Computed values

When Sr2InF7 (space group P21/c) is calculated with an optimally tuned hybrid with spin-orbit coupling, the calculated E_gap is 10.37 eV.